First-principles data

- MnPd2Te6 (space group C2/m): r2SCAN+rVV10 magnetic moment per atom 0.38 μB per atom
- LaPd4CuGa2 (space group R-3m, rhombohedral): r²SCAN single-crystal elastic constant C11 180 GPa, single-crystal elastic constant C12 119 GPa, single-crystal elastic constant C13 76.9 GPa, single-crystal elastic constant C33 156 GPa, single-crystal elastic constant C44 20.2 GPa, single-crystal elastic constant C14 -14.1 GPa
- Bi2ScCrO6 (space group P2_1/c, monoclinic): r2SCAN+U avg. Bader vol. (Bi) 16.8 Å³, avg. Bader vol. (Sc) 8.1 Å³, avg. Bader vol. (Cr) 7.7 Å³, avg. Bader vol. (O) 12.4 Å³
- Ta2CoSi2 (space group C2/m, monoclinic): r²SCAN theoretical bandgap 0.00 eV
- Ti2Ta8Ir (space group C2/m): r²SCAN resistivity–mean free path product along the worst axis 11.7 ×10⁻¹⁶ Ω m²
- Na3In(PO4)2 (space group C2/m, monoclinic): r²SCAN ΔHf -2.38 eV/atom
- BaAg2In2 (space group Pnma, orthorhombic): r²SCAN density of states at the Fermi level 0.62 per eV per atom
- C16H18N2Zn (space group P-1, triclinic): r2SCAN+rVV10 n-type DOS effective mass 6.2 mₑ, effective density of states at the conduction band edge at 300 K 3.9e+20 per cm³, energy separation between the two lowest conduction bands 0.09 eV, effective hole mass 10 mₑ, hole density-of-states effective mass 9.2 mₑ, VB effective density of states at 300 K 7e+20 per cm³
- BiPdScSe3 (space group P2_1/m, monoclinic): HSE06 theoretical bandgap 0.52 eV
- Y2GaSn (space group Amm2, orthorhombic): r²SCAN Y 4d orbital occupancy per atom 2.0, centre of gravity of the occupied Y 4d states with respect to the Fermi energy -1.71 eV, Ga 4s orbital occupancy per atom 1.2, centre of gravity of the occupied Ga 4s states with respect to the Fermi energy -6.19 eV, Ga 4p orbital occupancy per atom 2.4, centre of gravity of the occupied Ga 4p states with respect to the Fermi energy -2.04 eV
- K2CaCu2Cl6 (space group C2/m, monoclinic): r2SCAN+rVV10 ΔE(VB1–VB2) 0.02 eV
- ScNiSn3 (space group Cmmm, orthorhombic): r²SCAN ΔHf -0.27 eV/atom
- UBr2F2 (space group C2/m): r2SCAN+rVV10 E_hull 55 meV atom⁻¹, cohesive energy Ec 4.91 eV/atom, ρ 5.53 g/cc, energy of formation including the spin-orbit interaction -2.759 eV/atom
- RbK3Na2Cl6 (space group C2/m, monoclinic): r2SCAN+rVV10 n-type DOS effective mass 0.44 mₑ, effective density of states at the conduction band edge at 300 K 7.3e+18 per cm³, energy separation between the two lowest conduction bands 1.28 eV, effective hole mass 4.8 mₑ, hole density-of-states effective mass 6.5 mₑ, VB effective density of states at 300 K 4.1e+20 per cm³
- Hf3Pt12In (space group P4/mmm): r²SCAN ⟨ε2^inter⟩ (800–2500 nm) 19
- Ba4ZrN4 (space group P-1, triclinic): r²SCAN avg. Bader vol. (Ba) 27.0 Å³, avg. Bader vol. (Zr) 14.0 Å³, avg. Bader vol. (N) 20.3 Å³
- Fr2PtI6 (space group Fm-3m): r2SCAN+rVV10 shifted to the HSE06 gap refractive index extrapolated to infinite wavelength 2.38, ε∞ 5.67, index of refraction at 589 nm 3.07, absorption threshold for vertical transitions at α = 1 μm⁻¹ 1.87 eV, theoretical onset energy in excess of the band gap Eg 0.63 eV, absorption threshold for vertical transitions at α = 10 μm⁻¹ 2.12 eV
- GaTi4Te8 (space group F-43m, cubic): r2SCAN+rVV10 ΔHf -0.77 eV/atom
- Pd2Cu3Ga8 (space group Cmmm): r²SCAN resistivity–mean free path product along the worst axis 13.9 ×10⁻¹⁶ Ω m²
- KLaHgSe3 (space group Cmcm, orthorhombic): r2SCAN+rVV10 occupied Hg 5d band center relative to the valence band maximum -6.56 eV, Se 4p orbital occupancy per atom 4.8, occupied Se 4p band center relative to the valence band maximum -1.46 eV
- MgIn2 (space group Cmcm, orthorhombic): r²SCAN ΔHf -0.05 eV/atom
- CsRb2K3Cl6 (space group C2/m, monoclinic): r2SCAN+rVV10 E_hull 17 meV atom⁻¹, cohesive energy Ec 3.37 eV/atom, ρ 2.61 g/cc
- C8H8N2O2S4Zn (space group P-1, triclinic): r2SCAN+rVV10 volume per atom 12.0 A^3/atom
- C13H15Fe2O6PS2 (space group P-1, triclinic): r2SCAN+rVV10 P 3p orbital occupancy per atom 2.4, occupied P 3p band center relative to the valence band maximum -3.86 eV, O 2p orbital occupancy per atom 4.4, occupied O 2p band center relative to the valence band maximum -5.90 eV, S 3p orbital occupancy per atom 4.2, occupied S 3p band center relative to the valence band maximum -2.84 eV